According to PBEsol, MgCo4Sn (space group F-43m) has a calculated band gap Eg of 0.0 eV.
Experiment gives HgO (montroydite, Pnma) a band gap of 1.9 eV. According to HSE06, mercury(II) oxide (HgO) (space group #87) has a calculated band gap Eg of 2.0 eV.
According to r²SCAN, Sn6Ni6Y (space group #191) has a calculated band gap Eg of 0.0 eV.
According to r²SCAN, Ga3Ti2Zr3 (space group #193) has a calculated band gap Eg of 0.0 eV.
At the r²SCAN+rVV10 level, GdSiTe3 (space group #148) shows a calculated band gap Eg of 1.0 eV.
At the HSE06 with spin-orbit coupling level, ScCuSiSe4 (space group #82) shows a calculated band gap Eg of 2.2 eV.
At the HSEsol level, ZnGaBS4 (space group I-4) shows a calculated band gap Eg of 3.0 eV.
At the r²SCAN+U level, Fe3(PO4)2 (space group P21/c) shows a calculated band gap Eg of 3.1 eV.
At the evGW0 level, lithium antimonate (LiSbO3) (space group #148) shows a calculated band gap Eg of 5.4 eV.
According to r²SCAN+rVV10, Ti3Te4 (space group #166) has a calculated band gap Eg of 0.0 eV.
At the HSE06 with spin-orbit coupling level, Mg2Li4P2Te (space group #156) shows a calculated band gap Eg of 2.2 eV.
According to HSE06, KSbS3 (space group #38) has a calculated band gap Eg of 1.0 eV.
Experimentally, CaTa2O6 (phase not stated) has a band gap of 4.0 eV. At the GW (G₀W₀@r²SCAN) level, calcium metatantalate (CaTa2O6) (space group #26) (start: r²SCAN) shows a calculated band gap Eg of 4.9 eV.
According to r²SCAN, FeCaBaN2 (space group #12) has a calculated band gap Eg of 1.0 eV.
According to HSE06, Al3AgAs2Te2 (space group #115) has a calculated band gap Eg of 1.6 eV.
According to PBE0, ZrYbF6 (space group #225) has a calculated band gap Eg of 3.3 eV.
At the HSE06 level, ZrFePo (space group F-43m) shows a calculated band gap Eg of 1.0 eV.
At the r²SCAN+U level, CsCoBr3 (space group P63/mmc) shows a calculated band gap Eg of 2.7 eV.
According to HSE06, tin tetrahydride (SnH4) (space group #139) has a calculated band gap Eg of 2.3 eV.
According to HSE06, PdK2Rb2H4 (space group #139) has a calculated band gap Eg of 1.5 eV.
At the HSE06 level, PaCsF6 (space group #163) shows a calculated band gap Eg of 6.8 eV.
According to an optimally tuned hybrid with spin-orbit coupling, TiHf2N4 (space group #227) has a calculated band gap Eg of 1.5 eV.
According to r²SCAN+U, Co3O5B (space group #55) has a calculated band gap Eg of 1.8 eV.
At the HSE06 level, AuLiI4 (space group #14) shows a calculated band gap Eg of 1.1 eV.